DFT results

Formula, Symmetry, System, Theory, Result
PtCoF₆, R-3, pressure: 3 GPa, HISS, maximum atom-resolved spin moment 2.746 μB
Cs3SO4F, P-43m, -, vdW-DF2, "Poisson's ratio (Hill) 0.326; polycrystalline longitudinal sound velocity 3.521 km s⁻¹; speed of sound (shear waves, polycrystal) 1.791 km s⁻¹; Debye temperature derived from elastic moduli 208.7 K"
Ni3N, P6322, +2.4% biaxial strain in the (10-10) plane, WC, calculated E_g 0.00 eV
sulphur dioxide, P2₁2₁2₁, -, HSE06+D3(BJ), calculated direct band gap 4.644 eV
In₂Pd, I4/mcm, -, SevenNet-l3i5 (machine-learned potential), lowest optical phonon frequency at Γ (imaginary shown as negative) 59.75 cm^-1
Cd₂OTe, Pnma, -, PBE0-1/3, V/N 22.6 Å3/atom
AuPdTi, I4mm, -0.5% biaxial strain parallel to (110), PET-OMAD-S (machine-learned potential), lowest optical phonon frequency at Γ (imaginary shown as negative) 135.8 cm^-1
In₂AgAsS₂, I-4m2, -, DFT-HSE06, lowest optical phonon frequency at Γ (imaginary shown as negative) 42.14 cm^-1
BiAu₃La₃SbPH₃, R3, -, DFT-PBEsol, stiffness matrix element C33 100.0 GPa; stiffness matrix element C44 48.61 GPa; highest zone-center phonon frequency of the computed cell 1276 cm^-1; mixing energy relative to La₃Au₃Bi₂SbH₃ and La₃Au₃SbP₂H₃ in the R3 structure -2.401 meV/atom; Poisson's ratio (Hill) 0.276; polycrystalline longitudinal sound velocity 3.740 km s⁻¹
Al₄CoRu₂, R-3m, uniaxial strain ∥ [11-20]: +2%, DFT (LDA), calculated E_g 0.00 eV
GaInTe₂, P3m1, -, r2SCAN+D3(BJ), enthalpy of formation -0.41 eV/atom
Pt3Au, P4/mmm, -, r2SCAN+rVV10, enthalpy of formation 0.04 eV/atom
SnSi4Ge2C3, Cm, -, DFT-PBEsol, V/N 14.9 Å3/atom
ZrSc₂MgO, P4/mmm, -, DFT-r2SCAN, unit cell dimension a 4.434 Å; unit-cell edge length c 4.564 Å; calculated density 4.098 g/cc; average distance from each atom to its closest neighbor 2.414 Å; average distance from Sc to its 2 nearest neighbors 2.217 Å
Mo₃SSe₄Te, Cm, -2.4% biaxial strain parallel to (100), rVV10, lowest optical phonon frequency at Γ (imaginary shown as negative) 80.96 cm^-1
AgSr₂NaCl₆, R3, -, DFT-PBEsol, Hill shear modulus 7.21 GPa; polycrystalline Young's modulus (Hill) 19.92 GPa; stiffness matrix element C11 39.33 GPa; stiffness matrix element C12 26.02 GPa; stiffness matrix element C13 22.87 GPa